{"compound": "Mo₆Ta₂TiZr", "space_group": "No. 38", "system": "-0.5% biaxial strain parallel to (001)", "method": "r2SCAN", "longest Mo–neighbour distance in the first coordination sphere [Å]": 3.282, "(001) out-of-plane strain [%]": 0.490}
{"compound": "InAlGa₂P₄", "space_group": "No. 8", "method": "LDA", "average volume per atom [Å3/atom]": 21.3}
{"compound": "Pd₃Pt", "space_group": "No. 187", "method": "HSE06", "electronic density of states near the Fermi level (within about 0.2 eV) [states/eV per atom]": 1.355, "average Fermi velocity [10⁵ m/s]": 3.517}
{"compound": "wurtzite zinc telluride", "space_group": "No. 186", "method": "PBEsol", "remark": "doubtful", "static εr": 11.0, "lab value": "ZnTe (phase not stated): static permittivity 10.1 (low frequency)"}